First-principles data

## amorphous In-Ga-Zn oxide (In:Ga:Zn = 2:1:1), Ga atom (bonded to 5 O; 1.96 Å from the defect) at an O vacancy (charge +2; the missing O was bonded to 1 In, 1 Ga and 2 Zn; nearest metals Zn at 1.9 Å, Ga at 2.0 Å, In at 2.0 Å, Zn at 2.7 Å and Zn at 3.7 Å)
r2SCAN results
remark: not checked against measurements; a learned potential made the glass; includes a lasting rearrangement of the glass; without the cell's charged background, about 0.2 eV higher per unit of positive charge; with the core hole its sign may differ
initial-state contribution to the Ga 1s binding energy shift from the average over Ga atoms in the defect-free film: 0.66 eV
Ga 1s binding energy shift in the initial-state approximation, relative to the same atom without the defect: 0.33 eV

## supported Pt_2 cluster on SiC(0001) (4H polytype, one terminal H on every top Si site), lowest-energy structure found, surface reactions included
r2SCAN+rVV10 results
remark: it reacts with the surface, and a lower structure may well be missing
closest Pt···Pt contact within the cluster: 2.61 Å
nearest-neighbour distance to surface H: 1.55 Å
sum of the Bader charges of the cluster atoms: -1.29 e
net Hirshfeld spin moment of the cluster: 0.0 μB
cluster–substrate binding energy excluding the relaxation of the detached cluster (positive = bound): 6.42 eV

## a-InGaZnO (In:Ga:Zn = 10:1:1), In atom (bonded to 5 O and 1 H; to 6 O without the defect; 1.93 Å from the defect) at an O vacancy holding two H (charge 0; as two H on metals; the missing O was bonded to 2 In, 1 Ga and 1 Zn; nearest metals Ga at 2.2 Å, Zn at 2.2 Å, In at 2.2 Å, In at 2.3 Å and In at 3.6 Å)
LAK on r2SCAN geometries results
remark: such values missed their lab check, which had only other elements; a learned potential made the glass
¹¹⁵In nuclear quadrupole coupling constant (C_Q): -137 MHz

## SiI4 over a complete fcc-hollow H adlayer on Ru(0001), molecular adsorption, coverage 0.99 nm⁻²
r2SCAN+rVV10 results
remark: at best metastable, as a reacted form is lower in r2SCAN+rVV10
E_def,surf: 0.00 eV
adsorbate strain energy (distortion/interaction analysis): 0.00 eV
interaction energy between the deformed adsorbate and the deformed surface: -0.67 eV
Ec^nl contribution to E_ads: -0.55 eV
adsorption-induced change in zero-point energy: 0.00 eV
maximum adsorbate vibrational wavenumber (harmonic approximation): 407 1/cm